Within HSE06, Hg substituting for Al in Zn7Al in Fm-3m (1 in 4) is found to have a density of states N(E) averaged over approximately EF ± 0.4 eV of 0.290 states/eV per atom.
Gold substituting for silver in hexagonal LaAg₃Al₂ intermetallic in #191 (16.7% Au) was studied in HSE12s, where its density of states N(E) averaged over approximately EF ± 0.4 eV equals 0.454 states/eV per atom.
Mg substituting for Ni in MnNiN2 in I-42d (1 in 8) was studied in PBEsol, where its density of states N(E) averaged over approximately EF ± 0.4 eV equals 0.680 states/eV per atom.
Within HSE12s, Co substituting for Zn (6-fold site) in Ti3Zn3N in Fd-3m (1 in 12) is found to have a density of states N(E) averaged over approximately EF ± 0.4 eV of 0.539 states/eV per atom.
Within PBEsol, a neutral copper vacancy in rhombohedral Mg₂NiCu₃ intermetallic in #166 (24-atom cell) is found to have a density of states N(E) averaged over approximately EF ± 0.4 eV of 0.428 states/eV per atom.
ScZrSnC in P-6m2 was studied in HSE06, where its density of states N(E) averaged over approximately EF ± 0.4 eV equals 0.290 states/eV per atom.
A neutral Ba vacancy (next to 2 N and 1 P) in Ba6PN2 in P-1 (36-atom cell) was studied in HSE12s, where its density of states N(E) averaged over approximately EF ± 0.4 eV equals 0.376 states/eV per atom.
monoclinic Sc₄GaTe₂Se in #10 was studied in HSE06, where its density of states N(E) averaged over approximately EF ± 0.4 eV equals 0.303 states/eV per atom.
Within r2SCAN, manganese substituting for vanadium in B2 VRu (1 in 16) (remark: doubtful: the cells may be in different spin or electronic states, so their differences needn't come from the stated change) is found to have a density of states N(E) averaged over approximately EF ± 0.4 eV of 0.954 states/eV per atom and a net spin magnetic moment per cell of 15.27 μ_B.
The neutral antimony self-interstitial in monoclinic yttrium scandium antimonide Y₅ScSb₆ in #12 (36-atom cell) was studied in HSE06, where its density of states N(E) averaged over approximately EF ± 0.4 eV equals 0.161 states/eV per atom.
Within rev-vdW-DF2, NbMoSe4 in R3m is found to have a density of states N(E) averaged over approximately EF ± 0.4 eV of 0.406 states/eV per atom.
rhombohedral Au₃AgSn₃ intermetallic in #148 was studied in PBEsol, where its density of states N(E) averaged over approximately EF ± 0.4 eV equals 0.347 states/eV per atom, its shear modulus (VRH average) equals 10.74 GPa, its aggregate Young's modulus Y (VRH) equals 30.57 GPa, its second-order elastic constant C11 equals 100.4 GPa, its second-order elastic constant C12 equals 71.62 GPa and its second-order elastic constant C13 equals 39.09 GPa.
Palladium substituting for cobalt (next to 8 Co) in cubic Co₃Ga intermetallic in #225 (1 in 24) was studied in PBEsol, where its density of states N(E) averaged over approximately EF ± 0.4 eV equals 1.200 states/eV per atom, its spin polarisation in the vicinity of the Fermi level equals -64.01 %, its net spin magnetic moment per cell equals 30.93 μ_B and its largest single-site spin moment (m_max) equals 1.735 μ_B.
Within HSE06, titanium substituting for zirconium in triclinic zirconium tantalum oxide ZrTaO₄ in #2 (1 in 6) is found to have a density of states N(E) averaged over approximately EF ± 0.4 eV of 0.211 states/eV per atom and a largest single-site spin moment (m_max) of 1.077 μ_B.
Tungsten substituting for zirconium (site 2 of 4) in trigonal zirconium telluride Zr₅Te₆ in #164 (1 in 15) was studied in SG4, where its density of states N(E) averaged over approximately EF ± 0.4 eV equals 0.630 states/eV per atom.
Bismuth substituting for tin (next to 1 Ge and 3 Sn) in hexagonal Sn₂GeSi in #186 (1 in 16) was studied in r2SCAN+SOC, where its density of states N(E) averaged over approximately EF ± 0.4 eV equals 0.246 states/eV per atom.